Computed values

[r2SCAN with HSE06 band edges] ZrO2 (zirconia) (Pca2_1), N dopant on an O site, Wyckoff 4a site, coordinated by 3 Zr and 1 O, mean neighbour distance 2.23 Å (remark: a further charge may be stable; this method missed its lab check): lowest stable defect charge state = -1 e
[DD-RSH-CAM] rutile magnesium fluoride, S dopant on a F site (remark: a further charge may be stable; this method missed its lab check): lowest stable defect charge state = -1 e
[HSE06 hybrid DFT] zinc-blende gallium antimonide (F-43m), Mo at an interstitial site (remark: a lower state may be missing; this method missed its lab check): lowest stable defect charge state = 0.00 e
[DD-RSH-CAM] greenockite (cadmium sulfide), P dopant on a S site (remark: this method missed its lab check): lowest stable defect charge state = -1 e
[HSE06 hybrid DFT] ordered InAs0.25P0.75 (P-43m), B at an interstitial site, atomically ordered alloy (remark: a lower state may be missing; this method missed its lab check): lowest stable defect charge state = 0.00 e
[DD-RSH-CAM] ScAl7N8 (Cm), interstitial Co, an ordered alloy (remark: a lower state may be missing; this method missed its lab check): lowest stable defect charge state = -1 e
[r2SCAN with HSE06 band edges] GeSi3 (P-4m2), interstitial Au, an ordered alloy (remark: a lower state may be missing; a charge may not be stable; this method missed its lab check): lowest stable defect charge state = -1 e
[r2SCAN with HSE06 band edges] diamond cubic silicon, Hf at a substitutional site: lowest stable defect charge state = 0.00 e
[DD-RSH-CAM] Si2ON2 (Cmc21), Ir on Si's site: lowest stable defect charge state = -4 e
[r2SCAN with HSE06 band edges] B-Ta2O5 (C2/c), Ag on Ta's site (remark: a further charge may be stable): lowest stable defect charge state = -4 e
[r2SCAN with HSE06 band edges] fluorite calcium fluoride, Cl dopant on a F site (remark: a further charge may be stable): lowest stable defect charge state = 0.00 e
[DD-RSH-CAM] alpha-quartz silica (P3_221), F at an interstitial site (remark: a lower state may be missing; this method missed its lab check): lowest stable defect charge state = -1 e
[HSE06 hybrid DFT] α-silicon nitride, Bi dopant on a Si site, Wyckoff position 6c, coordinated by 4 N at an average distance of 1.74 Å (remark: a charge may not be stable; a further charge may be stable; the carriers may be the host's own; this method missed its lab check): lowest stable defect charge state = -5 e
[DD-RSH-CAM] A-lanthanum oxide, Ru dopant on a La site (remark: a further charge may be stable): lowest stable defect charge state = -3 e
[DD-RSH-CAM] WO3 (tungsten trioxide) (P2_1/c), F at an interstitial site (remark: a lower state may be missing; this method missed its lab check): lowest stable defect charge state = -1 e
[HSE06 hybrid DFT] beta-Ga2O3 (C2/m), interstitial Fe (remark: a lower state may be missing; a further charge may be stable; this method missed its lab check): lowest stable defect charge state = 0.00 e
[r2SCAN+rVV10 with HSE06 band edges] zinc-blende indium arsenide, Re dopant on an In site (remark: this method missed its lab check): lowest stable defect charge state = 0.00 e
[HSE06 hybrid DFT] 2H-molybdenum diselenide, Ti dopant on a Mo site (remark: this method missed its lab check): lowest stable defect charge state = -2 e
[HSE06 hybrid DFT] h-BN (P63/mmc), interstitial Mn (remark: a lower state may be missing; a further charge may be stable; a charge may not be stable; this method missed its lab check): lowest stable defect charge state = -1 e
[DD-RSH-CAM] zinc-blende BP (F-43m), interstitial Cl (remark: a lower state may be missing; a charge may not be stable; this method missed its lab check): lowest stable defect charge state = -1 e
[r2SCAN with HSE06 band edges] m-hafnium oxide, Fe at an interstitial site (remark: a lower state may be missing; a charge may not be stable): lowest stable defect charge state = -2 e
[HSE06 hybrid DFT] ordered In0.125Al0.875N (Cm), Si at an interstitial site, atomically ordered alloy (remark: a lower state may be missing; this method missed its lab check): lowest stable defect charge state = -2 e
[HSE06 hybrid DFT] diamond-cubic germanium (Fd-3m), Ti at an interstitial site (remark: a lower state may be missing; a further charge may be stable; this method missed its lab check): lowest stable defect charge state = 0.00 e
[r2SCAN with HSE06 band edges] zinc-blende Ge0.5Si0.5 (F-43m), Ni dopant on a Si site (remark: a further charge may be stable; a charge may not be stable; this method missed its lab check): lowest stable defect charge state = -2 e
[HSE06 hybrid DFT] CdI2-type hafnium disulfide, P at an interstitial site (remark: a lower state may be missing; a further charge may be stable; this method missed its lab check): lowest stable defect charge state = -1 e
[HSE06 hybrid DFT] 2H-tungsten diselenide, F dopant on a Se site (remark: a charge may not be stable; this method missed its lab check): lowest stable defect charge state = -1 e
[DD-RSH-CAM] cubic SrTiO3 (Pm-3m), Mo on Ti's site (remark: a charge may not be stable; a further charge may be stable): lowest stable defect charge state = -1 e
[DD-RSH-CAM] B4C (boron carbide) (Cm), Ti at an interstitial site (remark: a lower state may be missing; this method missed its lab check): lowest stable defect charge state = -2 e
[DD-RSH-CAM] rutile titanium dioxide (P4_2/mnm), Co at an interstitial site (remark: a lower state may be missing; a further charge may be stable; this method missed its lab check): lowest stable defect charge state = 0.00 e
[DD-RSH-CAM] wurtzite gallium nitride (P6_3mc), Mo at an interstitial site (remark: a lower state may be missing; a further charge may be stable; this method missed its lab check): lowest stable defect charge state = 0.00 e
[r2SCAN with HSE06 band edges] wurtzite zinc oxide (P6_3mc), Pd dopant on a Zn site (remark: a charge may not be stable; a further charge may be stable): lowest stable defect charge state = -1 e
[HSE06 hybrid DFT] Cu2O (Pn-3m), interstitial Cr (remark: a lower state may be missing; a further charge may be stable; this method missed its lab check): lowest stable defect charge state = 0.00 e